LaFe4Sn6 (#121) by DFT (r2SCAN) → slope of ln(magnetic moment) vs. ln(volume) 0.77, bulk modulus B 74.2 GPa
ZrTaCr (#74) by DFT (r2SCAN) → slope of ln(magnetic moment) vs. ln(volume) 2.61, bulk modulus B 120 GPa
Sr3Fe2Cu2As4 (P2/c) by DFT (r2SCAN) → slope of ln(magnetic moment) vs. ln(volume) 0.33, bulk modulus B 64.8 GPa
Ca2MnAlSe5 (#36) by DFT (r2SCAN) → slope of ln(magnetic moment) vs. ln(volume) 0.26, bulk modulus B 44.1 GPa
Mn2RuN (#160) by DFT (r2SCAN) → slope of ln(magnetic moment) vs. ln(volume) 1.43, bulk modulus B 167 GPa
YMn3Si2 (C2/m) by DFT (r2SCAN) → slope of ln(magnetic moment) vs. ln(volume) 1.32, bulk modulus B 77.1 GPa
CrMnRu4 (#38) by DFT (r2SCAN) → slope of ln(magnetic moment) vs. ln(volume) 1.73, bulk modulus B 228 GPa
MgNiW2O8 (P1) by r²SCAN+U → slope of ln(magnetic moment) vs. ln(volume) 0.02, bulk modulus B 126 GPa
SrCa5Mn4Ga2O16 (#6) by r²SCAN+U → slope of ln(magnetic moment) vs. ln(volume) 0.45, bulk modulus B 152 GPa
MnGaF5 (#15) by r²SCAN+U → slope of ln(magnetic moment) vs. ln(volume) 0.02, bulk modulus B 86.5 GPa
Hf5MnCo4 (#123) by DFT (r2SCAN) → slope of ln(magnetic moment) vs. ln(volume) 1.74, bulk modulus B 156 GPa
Sr2CaPtO6 (#14) by DFT (r2SCAN) → slope of ln(magnetic moment) vs. ln(volume) 0.04, bulk modulus B 123 GPa